Formula	System	Functional	Remark	¹¹⁵In nuclear quadrupole coupling constant (C_Q) [MHz]
low-density amorphous structure of InGaZnO4 at 5.53 grams per cubic centimetre	In atom (bonded to 5 O; to 6 O without the defect; 2.40 Å from the defect) at an O vacancy (charge +2; the missing O was bonded to 2 In and 1 Ga; nearest metals In at 2.2 Å, Ga at 2.3 Å, In at 2.4 Å, In at 3.3 Å and Ga at 3.6 Å)	LAK on r2SCAN geometries	such values missed their lab check, which had only other elements; a learned potential made the glass	-185